Calculated properties

When monoclinic CrMo2Se4S2 [Pc] is calculated with hybrid DFT (HSE06), the calculated band gap Eg is 0.0 eV.

We ran hybrid DFT (HSE06) on hexagonal CuSe and found that its calculated band gap Eg is 0.0 eV.

When Na3O(NO2) [I4cm] is calculated with hybrid DFT (HSE06), the calculated band gap Eg is 2.4 eV.

When monoclinic KMn3AlO8 [Cm] is calculated with r2SCAN+U, the calculated band gap Eg is 2.2 eV.

We ran r2SCAN+rVV10 on monoclinic Cs2BaCeSe4 [P2/m] and found that its calculated band gap Eg is 0.8 eV.

When SrCaZnP2 [Cmc21] is calculated with GW (G₀W₀@r2SCAN), the calculated band gap Eg is 1.9 eV.

When AuTa2F12 [P-1] is calculated with r2SCAN+rVV10, the calculated band gap Eg is 1.6 eV.

When Na3VSi4O11·H2O [P-1] is calculated with r2SCAN+U, the calculated band gap Eg is 1.7 eV.

When rhombohedral TlCeSe2 [R-3m] is calculated with hybrid DFT (HSE06), the calculated band gap Eg is 2.1 eV.

When monoclinic HgGa2Br8 [C2/m] is calculated with hybrid DFT (HSE06), the calculated band gap Eg is 3.2 eV.

We ran hybrid DFT (HSE06) on monoclinic Ba2FeScO5 [P2_1/m] and found that its calculated band gap Eg is 4.0 eV.

We ran hybrid DFT (HSE06) on orthorhombic CsRb2LiBr4 [Cmcm] and found that its calculated band gap Eg is 5.4 eV.

We ran DFT (r2SCAN) on Mg5Au6Ga [Immm] and found that its calculated band gap Eg is 0.0 eV.

We ran hybrid DFT (HSE06) on rhombohedral SrMn(SeO4)2 [R-3] and found that its calculated band gap Eg is 3.9 eV.

When monoclinic NaPtI4 [C2/m] is calculated with r2SCAN+rVV10, the calculated band gap Eg is 0.1 eV.

When rhombohedral Ba2ZnSbO6 [R-3m] is calculated with hybrid DFT (HSE06), the calculated band gap Eg is 0.9 eV.